At the DFT-r2SCAN level, orthorhombic GaAlO3 (Pna21) shows a bulk modulus B0 of 210 GPa. According to r2SCAN shifted to the HSE06 gap, cubic KTaF6 (potassium hexafluorotantalate) (Fm-3m) has a photon energy hν at the 10 per micron onset of direct absorption of 9.27 eV, an α at 589 nm (direct transitions only) of 0.00 per μm and an ideal solar cell efficiency η (thickness L = 0.5 μm, direct absorption) of 0.0 %. According to r2SCAN + SOC, LiBa3NbO6 (R-3c) has a VB spin splitting of 0.00 meV, a valence-band spin-splitting coefficient α of 0.00 eV Å, an energy separation of the spin-split conduction bands of 0.00 meV and a spin-splitting parameter α of the conduction band of 0.00 eV Å. At the DFT-r2SCAN level, orthorhombic Sc2Zr (Cmcm) shows a V/N of 24.2 Å^3/atom. At the DFT-r2SCAN level, tetragonal LaRh3As (I4mm) shows a real part of the dielectric function at 633 nm of 0.23 and an imaginary part of the dielectric constant at a wavelength of 633 nm of 22. At the r2SCAN+rVV10 shifted to the HSE06 gap level, C30H32Cl2Cu2N6O2S2 (C2/m) shows a principal refractive index at 589 nm (axis close to the bc-plane normal) of 1.71, a refractive index along the b axis at 589 nm of 2.09 and a refractive index n for 589 nm light polarised at 3° to the c axis of 2.31. According to r2SCAN+rVV10, Y8PtP3Te4 (R-3m) has a DOS(EF) of 0.47 per eV per atom. At the DFT-r2SCAN level, trigonal LaSc2MgPt2 (P-3m1) shows a bulk modulus B0 of 75 GPa. At the r2SCAN+rVV10 level, K4ScPu3S8 (R-3m) shows a Sc magnetic moment of 0.04 μ_B and a Pu magnetic moment of 4.72 μ_B. According to r2SCAN+U, orthorhombic La2Ti3VO10 (C222) has a magnetic polarization J of 0.18 T and a spin polarization ratio at the Fermi level of 87 %. According to DFT-r2SCAN, orthorhombic Ti3Mo13 (Amm2) has a C11 of 430 GPa, a C12 of 146 GPa, a C13 of 144 GPa, a C22 of 368 GPa, a C23 of 199 GPa and a C33 of 374 GPa. According to r2SCAN+U, tetragonal MgGaCrO4 (P4122) has a d ln μ/d ln V of the magnetic moment μ of 0.18 and a bulk modulus (K) of 186 GPa.